First-principles data

CeRu2P2 in I4/mmm, (100) surface, 4.0 Å film
functional: PBEsol
E<sub>surf</sub>: 1.73 J m-2

Ta<sub>2</sub>Mo<sub>2</sub>SSe<sub>7</sub> in Pm, I incorporated on the Se sublattice (site 4 of 7), substituted fraction x = 1/14
functional: r2SCAN+D3(BJ)
density of states within about 0.4 eV of the Fermi energy: 0.412 states/eV per atom

Pb6Sn2Se2AsTe5 in Cm, far pair
functional: HSE06
remark: doubtful: it includes the strain energy of another functional's geometry
binding energy E<sub>b</sub> of the defect pair (negative for attraction): -0.211 eV

Na<sub>3</sub>HClF in C2/m
functional: PBEsol
formation energy per atom: -1.52 eV/atom

Y<sub>3</sub>Ir<sub>2</sub>AgIn<sub>3</sub> in P31m, Pd incorporated on the Ir sublattice, substituted fraction x = 1/6
functional: LDA
density of states within about 0.4 eV of the Fermi energy: 0.600 states/eV per atom

V<sub>2</sub>RhPd<sub>2</sub>(110) slab in I4/mmm, slab thickness = 3.8 Å
functional: r2SCAN+SOC
electron work function: 4.69 eV

Mg2LaPd2 in I4/mmm, (100) surface, 8.2 Å film
functional: PET-OMat-S (machine-learned potential)
E<sub>surf</sub>: 0.87 J m-2

Ca6CuPd2Au3 in Cmmm
functional: r2SCAN
incompressibility: 54 GPa

MgVRu2 in P4/mmm, (110) surface, 8.4 Å film
functional: r2SCAN
calculated band gap E<sub>g</sub>: 0.00 eV

ZrTiSi in P31m, Ge substituting for Si (next to 6 Ti and 3 Zr), 1 in 9
functional: PET-OMat-S (machine-learned potential)
energy of substitution: 0.23 eV

InPO4 in I-4
functional: r2SCAN
remark: doubtful
m<sub>h</sub>* (harmonic average over directions): 4.312 m_0

MgTiO3 in P-1, (100) surface, 10.0 Å film
functional: PBEsol+U
IP: 5.31 eV

Ti<sub>3</sub>AlCu<sub>12</sub> in Fmm2
functional: r2SCAN
ρ: 7.747 g/cm^3
average distance from each atom to its closest neighbor: 2.537 angstrom
cell length a: 8.568 angstrom
lattice parameter b: 10.44 angstrom
unit cell dimension c: 8.940 angstrom
average distance d<sub>avg</sub> from Ti to the 12 nearest atoms: 2.617 angstrom

In<sub>3</sub>Ga<sub>2</sub>Te<sub>3</sub>Se<sub>2</sub>(100) slab in I4/mmm, slab thickness = 6.2 Å
functional: HSE06
density of states within about 0.2 eV of the Fermi energy: 0.328 states/eV per atom

YMoO<sub>3</sub> in Pnma
functional: HISS
remark: not the ground state
calculated band gap E<sub>g</sub>: 2.75 eV

YRhAl<sub>4</sub>Ge<sub>2</sub>(11-20) slab in R-3m, slab thickness = 4.1 Å
functional: PBEsol
electron work function: 4.03 eV